- m-Hf0.5Zr0.5O2 (001) slab in vacuum (P21/c, 8 cation layers), Hf and Zr in alternate planes, with 2 × (O replaced by 2 F) on each face per 27 Å² cell: r²SCAN+rVV10 (remark: not checked against measurements) percent change in the distance between cation planes 7 and 8 with respect to the bulk (counting from the side with the higher vacuum level) 1.0 %